[harmonic transition-state theory on optB88-vdW//rev-vdW-DF2] CH₃CH₂OH* → CH₃CHOH* + H* on Mo(110) precovered with 8.9 Cl/nm², 1.12 nm² of surface per periodic cell (remark: the same calculation in rev-vdW-DF2 missed its lab check on clean surfaces' barriers; the layer rearranges into a higher form than its reference, and a lower one may exist; an adsorbed state may be short-lived; only an estimate, as no saddle converged): log10 of the backward rate constant in site⁻¹ s⁻¹ at 300 °C and unit coverages = 13.1
[harmonic transition-state theory on rev-vdW-DF2] surface reaction NiCl₂(ads) → NiCl(ads) + Cl(ads) on Ni/Si-terminated NiSi(111) initially covered with 5.2 I adatoms per nm², 1.16 nm² of surface per periodic cell (remark: this method missed its lab check on clean surfaces' barriers; the layer rearranges into a higher form than its reference, and a lower one may exist; the barrier may be too high, as the path starts above the reactants' lowest state; the saddle has no imaginary mode on a rigid slab; the saddle is mainly another motion than the bond's breaking): log10 of the backward rate constant in site⁻¹ s⁻¹ at 300 °C and unit coverages = 3.4
[harmonic transition-state theory on rev-vdW-DF2] SiH₂(CH₃)₂* fragmentation step giving SiH₂CH₃* + CH₃* on an Pt(111) slab (remark: this method missed its lab check on barriers; the path may rise further; it probably has a faster way to split; only an estimate, as no saddle converged; a reactant or product has no intact minimum; further bonds break past the saddle): log10 of the backward rate constant in site⁻¹ s⁻¹ at 300 °C and unit coverages = 1.4
[harmonic transition-state theory on rev-vdW-DF2] reaction HCl* → Cl* + H* on Si-terminated NbSi₂(10-12) precovered with 13.7 O per nm², 1.53 nm² of surface per periodic cell (remark: this method missed its lab check on clean surfaces' barriers; the surface itself rearranges; the layer rearranges into a lower form than its reference; the layer has a lower arrangement that the search missed; counts from the reactant's rearranged layer; the top may be too high, as its layer is in a higher form than the reactant's; may include a further rebuilding of the surface; a lower path, on which other bonds change too, may exist; no saddle, as the path falls straight to the products): log10 of the backward rate constant in site⁻¹ s⁻¹ at 300 °C and unit coverages = -6.6
[harmonic transition-state theory on optB88-vdW//rev-vdW-DF2] reaction AlH(EtCp)* → Al(EtCp)* + H* on Al/Ru-terminated RuAl(110) (remark: the same calculation in rev-vdW-DF2 missed its lab check on barriers; no saddle, as the path falls straight to the products): log10 of the backward rate constant in site⁻¹ s⁻¹ at 300 °C and unit coverages = 11.3
[harmonic transition-state theory on optB88-vdW//rev-vdW-DF2] breakdown of HCOOH* into HCO* and OH* on an Ru(10-15) surface carrying a preadsorbed O layer of 8.9 atoms per nm², 1.35 nm² of surface per periodic cell (remark: the same calculation in rev-vdW-DF2 missed its lab check on clean surfaces' barriers; the layer rearranges into a higher form than its reference, and a lower one may exist; the barrier may be too high, as the path starts above the reactants' lowest state; the search may have missed a lower arrangement of the layer): log10 of the backward rate constant in site⁻¹ s⁻¹ at 300 °C and unit coverages = 3.6
[harmonic transition-state theory on r2SCAN+rVV10//rev-vdW-DF2] the reaction Si3H8* → SiH3SiHSiH3* + H* on Co/Si-terminated CoSi(100) precovered with 3.4 CH2CHCH2 per nm², 1.17 nm² cell (remark: the same calculation in rev-vdW-DF2 missed its lab check on clean surfaces' barriers; the layer rearranges into a higher form than its reference, and a lower one may exist; the slab's lower magnetic state isn't used): log10 of the backward rate constant in site⁻¹ s⁻¹ at 300 °C and unit coverages = 10.6, decadic logarithm of the reactive sticking coefficient at 300 °C in the absence of blocking by the layer = 0.0
[harmonic transition-state theory on RPBE//rev-vdW-DF2] tetramethylethylenediamine (tmeda*) → CH₃N(CH₃)CH₂CHN(CH₃)CH₃* + H* on Co/Si-terminated CoSi₂(110), tmeda: tetramethylethylenediamine: log10 of the backward rate constant in site⁻¹ s⁻¹ at 300 °C and unit coverages = 6.8, log10 γ at 300 °C, γ = reaction probability per gas-surface collision = -14.0
[harmonic transition-state theory on optB88-vdW//rev-vdW-DF2] NH(ads) → H(ads) + N(ads) on Rh(211) at 9.4 nm⁻² NH precoverage, 1.07 nm² of surface per periodic cell (remark: the same calculation in rev-vdW-DF2 missed its lab check on clean surfaces' barriers; the layer rearranges into a higher form than its reference, and a lower one may exist): log10 of the backward rate constant in site⁻¹ s⁻¹ at 300 °C and unit coverages = 8.5
[harmonic transition-state theory on RPBE//rev-vdW-DF2] reaction Rh(CO)₂* → Rh(CO)* + CO* on Al/Rh-terminated RhAl(110) precovered with 5.9 Al(CH₃) per nm², 1.01 nm² of surface per periodic cell (remark: the layer rearranges into a higher form than its reference, and a lower one may exist; the saddle has no imaginary mode on a rigid slab): log10 of the backward rate constant in site⁻¹ s⁻¹ at 300 °C and unit coverages = 1.4
[harmonic transition-state theory on rev-vdW-DF2] surface step AlH(CH₃)₂* → AlH(CH₃)* + CH₃* on Al-terminated θ-CuAl₂(001) with a preadsorbed dmap coverage of 2.2 nm⁻², 1.83 nm² cell, dmap: 1-dimethylamino-2-propoxide (remark: this method missed its lab check on clean surfaces' barriers; the surface itself rearranges; the layer rearranges into a higher form than its reference, and a lower one may exist): log10 of the backward rate constant in site⁻¹ s⁻¹ at 300 °C and unit coverages = 5.4, decadic logarithm of the reactive sticking coefficient at 300 °C in the absence of blocking by the layer = -1.3
[harmonic transition-state theory on optB88-vdW//rev-vdW-DF2] the reaction SiF4* → SiF3* + F* on Ru/Si-terminated CsCl-type RuSi(110) precovered with 14.4 Si per nm², 0.97 nm² cell (remark: the same calculation in rev-vdW-DF2 missed its lab check on clean surfaces' barriers; the surface itself rearranges): log10 of the backward rate constant in site⁻¹ s⁻¹ at 300 °C and unit coverages = 0.9